According to DFT (LDA), antifluorite magnesium silicide has a calculated band gap Eg of 0.15 eV. Experimentally, it has a band gap of 0.78 eV (antifluorite, indirect, extrapolated to 0 K, electrical measurements).